DFT results

Cs2AgAuO2 (C2/m), superlattice with a 1 + 1 repeat; r²SCAN+D3(BJ); hole effective mass (harmonic mean over directions): 0.594 m₀
ordered In0.25Ga0.5Al0.25As0.5P0.5 (Pm), superlattice with a 1 + 1 repeat; r2SCAN; hole effective mass (harmonic mean over directions): 0.209 m₀